* BeB₂H₆ [No. 72]: r²SCAN with spin–orbit coupling spin-orbit-induced spin splitting in the valence band 0.00 meV, k-linear spin-splitting coefficient of the valence band 0.00 eV Å, spin-orbit-induced spin splitting in the conduction band 0.00 meV, conduction-band spin-splitting coefficient α 0.00 eV Å
* B₆Sb [No. 166]: r²SCAN with spin–orbit coupling spin-orbit-induced spin splitting in the valence band 0.00 meV, k-linear spin-splitting coefficient of the valence band 0.00 eV Å, spin-orbit-induced spin splitting in the conduction band 0.00 meV, conduction-band spin-splitting coefficient α 0.00 eV Å
* CsGa(SeO₃)₂ [No. 12]: r²SCAN with spin–orbit coupling spin-orbit-induced spin splitting in the valence band 0.00 meV, k-linear spin-splitting coefficient of the valence band 0.00 eV Å, spin-orbit-induced spin splitting in the conduction band 0.00 meV, conduction-band spin-splitting coefficient α 0.00 eV Å
* LaBi3Te6 [P21/m]: r²SCAN with spin–orbit coupling spin-orbit-induced spin splitting in the valence band 0.00 meV, k-linear spin-splitting coefficient of the valence band 0.00 eV Å, spin-orbit-induced spin splitting in the conduction band 0.00 meV, conduction-band spin-splitting coefficient α 0.00 eV Å
* ScPSe2S2 [P-1]: r²SCAN with spin–orbit coupling spin-orbit-induced spin splitting in the valence band 0.00 meV, k-linear spin-splitting coefficient of the valence band 0.00 eV Å, spin-orbit-induced spin splitting in the conduction band 0.00 meV, conduction-band spin-splitting coefficient α 0.00 eV Å
* Ti₃O₅(SO₃) [No. 1]: r²SCAN with spin–orbit coupling spin-orbit-induced spin splitting in the valence band 3 meV, spin-orbit-induced spin splitting in the conduction band 0.00 meV
* Ruddlesden–Popper K₂SrTa₂O₇: r²SCAN with spin–orbit coupling spin-orbit-induced spin splitting in the valence band 0.00 meV, k-linear spin-splitting coefficient of the valence band 0.00 eV Å, spin-orbit-induced spin splitting in the conduction band 0.00 meV, conduction-band spin-splitting coefficient α 0.00 eV Å
* K₂ZnCl₂F₂ [No. 139]: r²SCAN with spin–orbit coupling spin-orbit-induced spin splitting in the valence band 0.00 meV, k-linear spin-splitting coefficient of the valence band 0.00 eV Å, spin-orbit-induced spin splitting in the conduction band 0.00 meV, conduction-band spin-splitting coefficient α 0.00 eV Å
* Cs₃(NH₃)₄F₃ [No. 220]: r²SCAN with spin–orbit coupling spin-orbit-induced spin splitting in the valence band 0.00 meV, spin-orbit-induced spin splitting in the conduction band 0.00 meV
* Ba₂YVO₆ [No. 225]: r²SCAN with spin–orbit coupling spin-orbit-induced spin splitting in the valence band 0.00 meV, k-linear spin-splitting coefficient of the valence band 0.00 eV Å, spin-orbit-induced spin splitting in the conduction band 0.00 meV, conduction-band spin-splitting coefficient α 0.00 eV Å
* (NH₄)₂MgF₄ [No. 14]: r²SCAN with spin–orbit coupling spin-orbit-induced spin splitting in the valence band 0.00 meV, k-linear spin-splitting coefficient of the valence band 0.00 eV Å, spin-orbit-induced spin splitting in the conduction band 0.00 meV, conduction-band spin-splitting coefficient α 0.00 eV Å
* La₂ZnS₄ [No. 11]: r²SCAN with spin–orbit coupling spin-orbit-induced spin splitting in the valence band 0.00 meV, k-linear spin-splitting coefficient of the valence band 0.00 eV Å, spin-orbit-induced spin splitting in the conduction band 0.00 meV, conduction-band spin-splitting coefficient α 0.00 eV Å